Calculated properties

- SrRu2P2 in I4/mmm, r2SCAN structure: r²SCAN + SOC ballistic conductance per unit area across the (001) plane 0.300 ×10¹⁵ S/m², ballistic conductance per unit area across the (100) plane 0.383 ×10¹⁵ S/m², ballistic conductance per unit area across the (110) plane 0.376 ×10¹⁵ S/m², ballistic conductance per unit area across the (101) plane 0.385 ×10¹⁵ S/m², ballistic conductance per unit area across the (111) plane 0.373 ×10¹⁵ S/m²
- orthorhombic Ca1 In4 Rh1 in Pmma, orthorhombic, relaxed using the r2SCAN functional, b the shortest axis and a the longest: LAK ballistic conductance per unit area across the (001) plane 0.215 ×10¹⁵ S/m², ballistic conductance per unit area across the (100) plane 0.207 ×10¹⁵ S/m², ballistic conductance per unit area across the (010) plane 0.319 ×10¹⁵ S/m², ballistic conductance per unit area across the (110) plane 0.300 ×10¹⁵ S/m², ballistic conductance per unit area across the (101) plane 0.223 ×10¹⁵ S/m², ballistic conductance per unit area across the (011) plane 0.308 ×10¹⁵ S/m²
- orthorhombic Al2 Fe3 Si4 in Cmcm, orthorhombic, r²SCAN geometry, a < c < b setting: DFT-HSE06 ballistic conductance per unit area across the (001) plane 0.0851 ×10¹⁵ S/m², ballistic conductance per unit area across the (100) plane 0.541 ×10¹⁵ S/m², ballistic conductance per unit area across the (010) plane 0.0845 ×10¹⁵ S/m², ballistic conductance per unit area across the (110) plane 0.519 ×10¹⁵ S/m², ballistic conductance per unit area across the (101) plane 0.510 ×10¹⁵ S/m², ballistic conductance per unit area across the (011) plane 0.0834 ×10¹⁵ S/m²
- CaMg2 in P63/mmc, r2SCAN structure: LAK ballistic conductance per unit area across the (0001) plane 0.404 ×10¹⁵ S/m², ballistic conductance per unit area across the (10-10) plane 0.400 ×10¹⁵ S/m², ballistic conductance per unit area across the (11-20) plane 0.421 ×10¹⁵ S/m², ballistic conductance per unit area across the (10-11) plane 0.421 ×10¹⁵ S/m²
- B2 PdCu: DFT-HSE06 (remark: not checked against measurements) ballistic conductance per unit area across the (001) plane 0.670 ×10¹⁵ S/m², ballistic conductance per unit area across the (110) plane 0.567 ×10¹⁵ S/m², ballistic conductance per unit area across the (111) plane 0.596 ×10¹⁵ S/m², average Sharvin conductance per unit area over all plane orientations 0.606 ×10¹⁵ S/m²
- orthorhombic Cu1 Ge4 Hf2 in Cmcm, orthorhombic, r²SCAN geometry, c < a < b setting: DFT-r2SCAN ballistic conductance per unit area across the (001) plane 0.377 ×10¹⁵ S/m², ballistic conductance per unit area across the (100) plane 0.410 ×10¹⁵ S/m², ballistic conductance per unit area across the (010) plane 0.189 ×10¹⁵ S/m², ballistic conductance per unit area across the (110) plane 0.409 ×10¹⁵ S/m², ballistic conductance per unit area across the (101) plane 0.363 ×10¹⁵ S/m², ballistic conductance per unit area across the (011) plane 0.376 ×10¹⁵ S/m²
- orthorhombic Cu4 Sc3 Si4 in Immm, orthorhombic, r2SCAN-relaxed structure, a < b < c: DFT-PBEsol ballistic conductance per unit area across the (111) plane 0.316 ×10¹⁵ S/m²
- orthorhombic Ga9 Lu3 Pd2 in Immm, orthorhombic, r2SCAN-relaxed structure, a < b < c: r²SCAN + SOC ballistic conductance per unit area across the (111) plane 0.224 ×10¹⁵ S/m²
- orthorhombic Ge2 Ni1 Y1 in Cmcm, orthorhombic, r²SCAN geometry, a < c < b setting: LAK ballistic conductance per unit area across the (111) plane 0.533 ×10¹⁵ S/m²
- orthorhombic La1 Pd1 Sn1 in Pnma, orthorhombic, relaxed using the r2SCAN functional, b the shortest axis and c the longest: r²SCAN + SOC ballistic conductance per unit area across the (111) plane 0.390 ×10¹⁵ S/m²
- L12 lanthanum tristannide in Pm-3m, cubic: DFT-PBEsol (remark: not checked against measurements; the lattice has imaginary phonons at 295 K in one or more functionals) ballistic conductance per unit area across the (001) plane 0.815 ×10¹⁵ S/m², ballistic conductance per unit area across the (110) plane 0.797 ×10¹⁵ S/m², ballistic conductance per unit area across the (111) plane 0.794 ×10¹⁵ S/m², average Sharvin conductance per unit area over all plane orientations 0.807 ×10¹⁵ S/m²
- cubic perovskite SrNbO₃, DFT-r2SCAN optimised crystal structure: DFT-r2SCAN ballistic conductance per unit area across the (001) plane 0.451 ×10¹⁵ S/m², ballistic conductance per unit area across the (110) plane 0.516 ×10¹⁵ S/m², ballistic conductance per unit area across the (111) plane 0.532 ×10¹⁵ S/m²
- orthorhombic Ge3 Li1 Sr2 in Pnnm, orthorhombic, r²SCAN geometry, c < a < b setting: DFT-PBEsol ballistic conductance per unit area across the (001) plane 0.271 ×10¹⁵ S/m², ballistic conductance per unit area across the (100) plane 0.110 ×10¹⁵ S/m², ballistic conductance per unit area across the (010) plane 0.0327 ×10¹⁵ S/m², ballistic conductance per unit area across the (110) plane 0.0827 ×10¹⁵ S/m², ballistic conductance per unit area across the (101) plane 0.255 ×10¹⁵ S/m², ballistic conductance per unit area across the (011) plane 0.253 ×10¹⁵ S/m²
- RbAg5Se3 in P4/nbm, r2SCAN structure: DFT-PBEsol (remark: its Fermi surface is small, so slight doping could change this greatly) ballistic conductance per unit area across the (001) plane 0.0252 ×10¹⁵ S/m², ballistic conductance per unit area across the (100) plane 0.0567 ×10¹⁵ S/m², ballistic conductance per unit area across the (110) plane 0.0557 ×10¹⁵ S/m², ballistic conductance per unit area across the (101) plane 0.0518 ×10¹⁵ S/m², ballistic conductance per unit area across the (111) plane 0.0528 ×10¹⁵ S/m²
- CsCl-type RuGa, DFT-r2SCAN optimised crystal structure: DFT-HSE06 ballistic conductance per unit area across the (001) plane 1.15 ×10¹⁵ S/m², ballistic conductance per unit area across the (110) plane 1.22 ×10¹⁵ S/m², ballistic conductance per unit area across the (111) plane 1.25 ×10¹⁵ S/m²
- orthorhombic Ca2 Ge3 Li1 in Pnnm, orthorhombic, r²SCAN geometry, c < a < b setting: DFT-HSE06 ballistic conductance per unit area across the (001) plane 0.305 ×10¹⁵ S/m², ballistic conductance per unit area across the (100) plane 0.120 ×10¹⁵ S/m², ballistic conductance per unit area across the (010) plane 0.0409 ×10¹⁵ S/m², ballistic conductance per unit area across the (110) plane 0.0915 ×10¹⁵ S/m², ballistic conductance per unit area across the (101) plane 0.286 ×10¹⁵ S/m², ballistic conductance per unit area across the (011) plane 0.284 ×10¹⁵ S/m²